DFT results

r2SCAN+rVV10 predicts that Cl6Hg3Te2U in #14 has an elastic modulus c11 of 26.6 GPa, an elastic modulus c12 of 17.4 GPa, an elastic modulus c13 of 14.2 GPa, an elastic modulus c22 of 30.5 GPa, an elastic modulus c23 of 13.4 GPa and an elastic modulus c33 of 35.6 GPa.